Relaxed structures from a DFT study of interstitial Na at the Si core of the 90° Shockley partial in SiC (F-43m)

They can include metastable forms and reference structures, such as a clean host or a free molecule. Learned potentials proposed many of the starting structures, and made any amorphous part.

The defect in the dipole's cell (C288NaSi288, charge +2, net moment 1 μB), relaxed in r2SCAN:
577
Lattice="15.0888 -15.1411 0.0158 16.9147 15.1411 -0.0209 0 0 12.3218" pbc="T T T"
C 8.443 -7.888 0.016
C 13.824 -7.886 0.007
Si 15.609 -7.256 0.006
C 15.647 -5.364 0.007
C 20.928 -5.379 0.008
Si 22.701 -4.782 0.023
Si 6.574 -4.736 0.011
Si 12.099 -4.741 0.01
Si 17.437 -4.733 0.005
C 22.755 -2.899 0.025
C 27.844 -2.916 0.007
C 6.453 -2.841 0.013
C 12.228 -2.841 0.022
C 17.545 -2.844 0.004
Si 2.857 -2.202 0.008
Si 14.07 -2.198 0.014
C 2.6 -0.312 0.026
C 14.312 -0.312 0.019
Si 0.793 0.322 -0.001
Si 16.116 0.327 0
Si 6.003 0.372 0.01
C 16.286 2.214 0.002
C 27.268 2.157 0.005
C 11.092 2.398 0.002
Si 18.09 2.844 -0.003
Si 29.041 2.827 -0.008
Si 12.855 2.928 0.002
C 18.155 4.733 0.002
C 23.55 4.679 0.029
C 12.876 4.781 0.007
Si 19.951 5.35 0.005
Si 25.352 5.323 0.004
Si 14.64 5.389 0.004
C 9.339 7.247 -0.002
C 19.962 7.247 0.002
C 14.638 7.261 0.007
Si 11.104 7.858 0.021
Si 16.401 7.89 0
Si 21.747 7.871 0.006
C 11.081 9.717 0.048
C 16.36 9.775 -0.004
C 21.713 9.772 -0.005
Si 12.826 10.357 0.006
Si 18.121 10.405 -0.008
C 18.022 12.296 -0.017
Si 14.468 12.907 -0.019
Si 23.547 2.753 0.065
Si 24.525 -2.322 0.17
Si 11.055 0.594 0.213
C 25.059 -0.5 0.606
Si 8.795 0.531 1.155
C 26.591 -0.493 1.316
C 13.051 -12.936 1.545
Si 14.808 -12.295 1.548
C 14.737 -10.407 1.547
C 20.03 -10.367 1.532
Si 16.502 -9.769 1.545
C 11.131 -7.891 1.548
C 16.492 -7.884 1.545
C 21.775 -7.88 1.54
Si 18.261 -7.248 1.544
C 18.294 -5.368 1.545
C 7.543 -5.307 1.545
Si 20.07 -4.75 1.547
Si 9.363 -4.684 1.513
Si 14.779 -4.734 1.55
C 20.154 -2.868 1.542
C 9.386 -2.739 1.461
Si 11.343 -2.158 1.532
Si 16.713 -2.203 1.545
C 22.176 -0.381 1.49
C 16.949 -0.317 1.533
Si 18.775 0.312 1.502
Si 30.167 0.311 1.51
C 3.256 2.23 1.53
C 13.653 2.225 1.547
C 18.966 2.2 1.531
C 8.455 2.334 1.455
Si 20.801 2.803 1.535
Si 4.973 2.912 1.504
Si 15.439 2.856 1.545
Si 10.203 2.978 1.534
C 15.498 4.739 1.544
C 20.848 4.708 1.544
C 26.244 4.664 1.539
C 10.219 4.812 1.542
Si 6.694 5.411 1.509
Si 11.995 5.394 1.547
Si 17.279 5.369 1.542
C 22.665 7.247 1.549
C 17.289 7.258 1.542
Si 13.749 7.878 1.548
Si 19.068 7.885 1.541
C 13.712 9.751 1.549
C 19.033 9.782 1.536
Si 15.46 10.395 1.537
Si 20.807 10.417 1.535
C 15.368 12.28 1.523
Si 17.102 12.928 1.522
C 16.884 14.82 1.517
Si 11.131 -9.81 1.552
Si 12.932 -7.263 1.55
Si 23.546 -7.287 1.552
Si 7.542 -7.246 1.558
C 12.971 -5.36 1.553
C 23.542 -5.443 1.56
Si 25.292 -4.835 1.626
C 3.802 -2.822 1.557
C 14.893 -2.839 1.557
Si 21.929 -2.27 1.555
Si 26.965 -2.329 1.555
Si 5.57 -2.166 1.576
C 5.305 -0.272 1.599
C 11.77 -0.295 1.637
Si 3.441 0.348 1.554
Si 13.536 0.337 1.582
Si 26.269 2.724 1.551
Si 22.655 5.322 1.568
C 11.989 7.249 1.558
C 25.264 -2.994 1.715
C 24.386 2.106 1.657
Si 23.924 0.232 1.87
C 9.028 -0.262 2.906
Si 8.57 -2.118 3.035
C 29.276 -0.337 3.009
Si 21.348 0.269 3.021
Si 27.399 0.264 2.962
Si 7.588 2.957 3.008
C 7.579 4.801 3.045
C 15.714 -12.926 3.086
Si 17.456 -12.279 3.087
C 12.051 -10.424 3.088
C 17.394 -10.4 3.084
Si 13.832 -9.785 3.086
Si 19.145 -9.755 3.079
C 8.442 -7.887 3.096
C 13.825 -7.89 3.087
C 19.132 -7.888 3.082
Si 15.609 -7.258 3.085
Si 20.895 -7.269 3.081
Si 10.236 -7.24 3.085
C 15.649 -5.368 3.086
C 20.905 -5.415 3.086
C 10.256 -5.305 3.073
Si 22.671 -4.842 3.093
Si 6.644 -4.657 3.092
Si 12.083 -4.712 3.089
Si 17.436 -4.735 3.084
C 22.679 -3.018 3.09
C 27.847 -2.903 3.102
C 12.163 -2.806 3.097
C 17.543 -2.848 3.084
C 6.634 -2.679 3.087
Si 2.854 -2.204 3.09
Si 14.037 -2.193 3.095
Si 19.334 -2.222 3.08
C 2.622 -0.309 3.086
C 14.312 -0.309 3.124
C 19.554 -0.335 3.059
Si 0.81 0.325 3.069
Si 16.124 0.326 3.092
Si 10.86 0.372 3.117
C 11.01 2.249 3.065
C 16.29 2.213 3.082
C 21.663 2.157 3.098
C 27.243 2.162 3.064
C 5.836 2.337 3.059
Si 18.095 2.842 3.076
Si 29.03 2.817 3.059
Si 12.799 2.865 3.081
C 12.846 4.739 3.086
C 18.161 4.735 3.08
C 23.547 4.679 3.129
Si 25.352 5.322 3.086
Si 9.342 5.412 3.078
Si 14.623 5.367 3.084
Si 19.959 5.355 3.083
C 14.628 7.246 3.086
C 9.336 7.258 3.085
C 19.976 7.262 3.08
Si 11.108 7.853 3.104
Si 16.396 7.882 3.082
Si 21.769 7.896 3.085
C 11.09 9.702 3.131
C 16.357 9.77 3.077
C 21.758 9.825 3.074
Si 12.826 10.36 3.095
Si 18.118 10.403 3.074
C 18.019 12.294 3.065
Si 14.462 12.916 3.055
Si 5.942 0.504 3.156
Si 23.536 2.755 3.186
Si 24.359 -2.346 3.268
C 23.848 -0.513 3.732
Si 8.165 0.53 4.333
C 22.311 -0.501 4.406
C 26.734 -0.381 4.547
C 13.037 -12.94 4.62
Si 14.803 -12.3 4.624
C 14.734 -10.411 4.626
C 20.032 -10.365 4.625
Si 11.149 -9.786 4.628
Si 16.5 -9.772 4.624
C 11.141 -7.875 4.623
C 16.489 -7.888 4.624
C 21.778 -7.878 4.622
Si 12.936 -7.253 4.624
Si 18.258 -7.252 4.621
Si 23.546 -7.276 4.64
Si 7.543 -7.241 4.637
C 12.973 -5.353 4.621
C 18.29 -5.376 4.624
C 23.544 -5.426 4.646
C 7.547 -5.303 4.632
Si 20.063 -4.764 4.623
Si 9.361 -4.672 4.624
Si 14.78 -4.733 4.624
C 20.141 -2.892 4.622
C 3.809 -2.828 4.622
C 14.89 -2.843 4.626
C 9.396 -2.731 4.622
Si 21.912 -2.327 4.612
Si 26.959 -2.272 4.632
Si 5.58 -2.167 4.625
Si 16.709 -2.204 4.623
C 16.949 -0.319 4.625
Si 18.754 0.316 4.606
Si 30.146 0.309 4.568
Si 3.416 0.351 4.628
C 3.259 2.233 4.613
C 13.636 2.224 4.624
C 18.954 2.205 4.619
C 8.435 2.326 4.56
Si 20.781 2.819 4.622
Si 26.339 2.804 4.637
Si 4.979 2.915 4.623
Si 10.204 2.92 4.608
Si 15.431 2.851 4.62
C 15.494 4.736 4.623
C 20.841 4.72 4.628
C 26.28 4.71 4.621
C 10.213 4.774 4.614
Si 22.649 5.336 4.649
Si 6.697 5.409 4.595
Si 11.987 5.378 4.63
Si 17.278 5.366 4.621
C 11.986 7.238 4.64
C 17.289 7.256 4.621
C 22.664 7.257 4.63
Si 13.748 7.87 4.628
Si 19.069 7.884 4.62
C 13.715 9.742 4.628
C 19.036 9.781 4.613
Si 15.459 10.396 4.616
Si 20.812 10.416 4.614
C 15.367 12.285 4.602
Si 17.103 12.93 4.601
C 16.885 14.823 4.58
Si 25.301 -4.823 4.685
C 25.278 -2.974 4.74
Si 11.294 -2.159 4.652
C 5.214 -0.285 4.661
C 11.564 -0.268 4.701
Si 13.449 0.346 4.651
C 24.559 2.141 4.741
Si 24.99 0.258 4.954
C 7.817 -0.285 5.994
Si 21.522 0.26 6.049
Si 8.319 -2.15 6.102
C 19.643 -0.338 6.103
C 29.36 -0.34 6.123
Si 27.566 0.263 6.08
C 21.695 2.158 6.138
C 5.872 2.261 6.146
Si 7.581 2.951 6.115
C 7.577 4.797 6.131
C 18.03 12.299 6.143
Si 14.467 12.907 6.142
C 15.708 -12.927 6.163
Si 17.45 -12.279 6.167
C 12.055 -10.417 6.169
C 17.394 -10.396 6.163
Si 13.835 -9.781 6.167
Si 19.143 -9.736 6.158
C 8.443 -7.883 6.177
C 13.825 -7.887 6.164
C 19.137 -7.867 6.16
Si 15.609 -7.256 6.165
Si 10.241 -7.248 6.163
Si 20.905 -7.247 6.161
C 15.649 -5.366 6.164
C 20.928 -5.378 6.167
C 10.272 -5.329 6.15
Si 22.701 -4.782 6.184
Si 6.598 -4.705 6.173
Si 12.093 -4.722 6.16
Si 17.437 -4.734 6.163
C 22.755 -2.899 6.186
C 27.844 -2.917 6.168
C 6.525 -2.806 6.168
C 12.196 -2.824 6.159
C 17.547 -2.846 6.16
Si 2.871 -2.203 6.168
Si 14.044 -2.199 6.162
Si 19.346 -2.219 6.153
C 2.629 -0.31 6.173
C 14.298 -0.314 6.165
Si 0.805 0.325 6.152
Si 16.106 0.325 6.153
Si 6.046 0.375 6.188
C 16.281 2.212 6.161
C 27.268 2.157 6.165
C 11.07 2.349 6.16
Si 18.087 2.844 6.157
Si 23.547 2.755 6.226
Si 29.042 2.828 6.152
Si 12.831 2.905 6.165
C 18.155 4.734 6.162
C 23.551 4.682 6.189
C 12.867 4.766 6.169
Si 25.352 5.326 6.165
Si 9.343 5.399 6.153
Si 14.633 5.381 6.166
Si 19.953 5.353 6.166
C 9.339 7.246 6.16
C 14.636 7.256 6.168
C 19.967 7.253 6.163
Si 11.104 7.857 6.182
Si 16.401 7.888 6.161
Si 21.755 7.882 6.168
C 11.081 9.716 6.209
C 16.362 9.775 6.156
C 21.73 9.789 6.157
Si 12.826 10.357 6.167
Si 18.124 10.407 6.153
Si 24.525 -2.322 6.331
Si 10.923 0.507 6.302
C 25.059 -0.499 6.767
Si 8.814 0.517 7.348
C 26.591 -0.493 7.476
C 9.412 -2.733 7.614
C 8.446 2.327 7.634
C 13.052 -12.936 7.704
Si 14.81 -12.295 7.707
C 14.738 -10.407 7.706
C 20.025 -10.357 7.686
Si 11.131 -9.81 7.71
Si 16.503 -9.769 7.705
C 11.132 -7.892 7.705
C 16.492 -7.884 7.705
C 21.774 -7.873 7.698
Si 12.933 -7.264 7.704
Si 23.545 -7.285 7.712
Si 7.544 -7.24 7.72
Si 18.261 -7.248 7.703
C 12.973 -5.362 7.701
C 18.294 -5.368 7.704
C 23.542 -5.442 7.721
C 7.55 -5.299 7.709
Si 9.368 -4.675 7.67
Si 14.78 -4.735 7.704
Si 20.069 -4.75 7.707
C 20.154 -2.868 7.701
C 3.818 -2.817 7.714
C 14.895 -2.84 7.701
Si 21.929 -2.27 7.715
Si 26.965 -2.328 7.716
Si 5.594 -2.154 7.724
Si 11.345 -2.158 7.683
Si 16.713 -2.204 7.697
C 22.176 -0.381 7.651
C 11.763 -0.302 7.749
C 16.949 -0.318 7.685
Si 3.456 0.348 7.714
Si 13.52 0.333 7.72
Si 18.775 0.313 7.658
Si 30.171 0.312 7.666
C 3.251 2.231 7.687
C 13.651 2.222 7.705
C 18.967 2.2 7.689
Si 26.269 2.724 7.712
Si 20.801 2.804 7.694
Si 4.962 2.923 7.67
Si 15.435 2.854 7.703
Si 10.201 2.962 7.69
C 15.497 4.738 7.705
C 20.849 4.709 7.704
C 26.245 4.664 7.699
C 10.219 4.802 7.703
Si 22.656 5.325 7.728
Si 6.689 5.419 7.666
Si 11.992 5.389 7.708
Si 17.279 5.369 7.703
C 11.988 7.246 7.719
C 17.29 7.259 7.702
C 22.667 7.251 7.71
Si 13.748 7.876 7.709
Si 19.07 7.888 7.701
C 13.713 9.751 7.71
C 19.038 9.785 7.696
Si 15.46 10.395 7.697
Si 20.814 10.423 7.695
C 15.369 12.281 7.683
Si 17.104 12.928 7.681
C 16.891 14.821 7.669
Si 25.292 -4.834 7.787
C 5.309 -0.262 7.755
C 24.387 2.107 7.817
C 25.264 -2.993 7.876
Si 23.924 0.232 8.031
C 9.07 -0.258 9.081
Si 27.4 0.264 9.122
C 15.71 -12.926 9.246
Si 17.452 -12.281 9.249
C 12.051 -10.424 9.247
C 17.393 -10.4 9.245
Si 13.833 -9.785 9.246
Si 19.143 -9.751 9.24
C 13.825 -7.89 9.245
C 19.131 -7.884 9.243
Si 15.609 -7.258 9.245
Si 20.893 -7.266 9.242
Si 10.239 -7.246 9.242
C 15.648 -5.366 9.245
C 20.904 -5.412 9.247
C 10.262 -5.315 9.229
Si 12.093 -4.734 9.239
Si 17.436 -4.734 9.244
C 12.208 -2.831 9.227
C 17.542 -2.847 9.242
Si 2.852 -2.202 9.244
Si 14.066 -2.193 9.242
Si 19.334 -2.221 9.239
Si 8.567 -2.138 9.171
C 2.612 -0.308 9.238
C 19.553 -0.334 9.218
C 29.279 -0.337 9.168
Si 0.81 0.324 9.226
Si 16.13 0.327 9.243
Si 21.347 0.269 9.181
Si 10.912 0.379 9.236
C 16.294 2.214 9.239
C 27.244 2.162 9.224
C 11.022 2.251 9.225
C 5.8 2.373 9.219
Si 18.097 2.843 9.235
Si 29.031 2.817 9.219
Si 12.806 2.868 9.241
Si 7.559 2.983 9.165
C 12.849 4.741 9.247
C 18.162 4.736 9.24
C 7.573 4.821 9.201
Si 25.353 5.32 9.246
Si 9.341 5.412 9.236
Si 14.624 5.369 9.245
Si 19.959 5.356 9.243
C 14.629 7.246 9.247
C 9.337 7.258 9.245
C 19.976 7.262 9.241
Si 16.396 7.883 9.242
Si 21.769 7.896 9.246
C 16.357 9.77 9.237
C 21.757 9.825 9.236
Si 18.118 10.403 9.233
C 18.018 12.293 9.222
Si 14.463 12.916 9.215
C 8.443 -7.889 9.256
Si 22.67 -4.841 9.254
Si 6.643 -4.655 9.254
C 22.678 -3.017 9.251
C 27.848 -2.903 9.263
C 6.631 -2.674 9.251
C 14.324 -0.308 9.266
Si 5.919 0.52 9.341
C 21.662 2.157 9.258
Si 23.536 2.754 9.346
C 23.547 4.679 9.289
Si 11.108 7.853 9.264
C 11.09 9.702 9.291
Si 12.826 10.36 9.255
Si 24.359 -2.346 9.429
C 23.847 -0.513 9.893
Si 7.946 0.597 10.329
C 22.309 -0.501 10.567
C 26.736 -0.381 10.707
Si 30.146 0.309 10.728
C 8.419 2.342 10.705
C 16.884 14.823 10.74
C 13.036 -12.94 10.781
Si 14.802 -12.3 10.785
C 14.733 -10.41 10.788
C 20.024 -10.356 10.79
Si 11.149 -9.788 10.789
Si 16.5 -9.772 10.786
C 11.141 -7.878 10.784
C 16.488 -7.887 10.786
C 21.776 -7.873 10.783
Si 7.538 -7.251 10.797
Si 12.938 -7.258 10.786
Si 18.258 -7.252 10.784
Si 23.546 -7.275 10.8
C 12.976 -5.358 10.784
C 18.289 -5.374 10.786
C 23.544 -5.425 10.807
C 7.539 -5.318 10.794
Si 20.063 -4.763 10.785
Si 25.301 -4.823 10.845
Si 9.359 -4.706 10.781
Si 14.783 -4.734 10.786
C 20.139 -2.891 10.783
C 3.791 -2.837 10.78
C 9.375 -2.803 10.78
C 14.897 -2.841 10.787
Si 21.911 -2.327 10.774
Si 26.96 -2.271 10.793
Si 5.544 -2.152 10.779
Si 11.443 -2.233 10.792
Si 16.714 -2.203 10.784
C 5.134 -0.283 10.831
C 16.948 -0.317 10.785
Si 3.389 0.337 10.8
Si 18.754 0.317 10.766
Si 13.501 0.352 10.806
C 3.243 2.23 10.779
C 13.654 2.232 10.785
C 18.954 2.205 10.779
Si 20.781 2.818 10.783
Si 26.34 2.803 10.797
Si 4.958 2.925 10.776
Si 10.19 2.914 10.757
Si 15.442 2.856 10.779
C 15.499 4.739 10.784
C 20.84 4.717 10.788
C 26.28 4.708 10.782
C 10.212 4.771 10.772
Si 22.647 5.333 10.81
Si 6.691 5.415 10.756
Si 11.987 5.379 10.788
Si 17.281 5.367 10.781
C 11.985 7.239 10.8
C 17.289 7.256 10.781
C 22.66 7.251 10.791
Si 13.748 7.871 10.789
Si 19.067 7.882 10.781
C 13.714 9.743 10.789
C 19.03 9.777 10.773
Si 15.459 10.396 10.776
Si 20.803 10.411 10.772
C 15.366 12.285 10.762
Si 17.102 12.929 10.76
C 25.279 -2.973 10.901
C 11.68 -0.255 10.859
C 24.559 2.14 10.902
Si 24.99 0.258 11.115
Na 9.641 -0.709 11.224
C 7.75 -0.28 12.135
Si 21.521 0.26 12.21
Si 27.566 0.262 12.242
C 15.704 -12.927 12.329
Si 17.446 -12.28 12.328
C 12.054 -10.417 12.331
C 17.392 -10.396 12.328
Si 13.835 -9.781 12.33
Si 19.142 -9.736 12.323
C 19.137 -7.867 12.326
Si 10.242 -7.255 12.327
Si 20.905 -7.248 12.325
C 10.273 -5.337 12.316
Si 8.207 -2.249 12.316
Si 19.345 -2.219 12.316
C 19.641 -0.337 12.266
C 29.361 -0.34 12.285
C 21.694 2.157 12.3
C 5.862 2.262 12.298
Si 7.573 2.954 12.26
C 7.574 4.8 12.29
Si 9.341 5.399 12.31
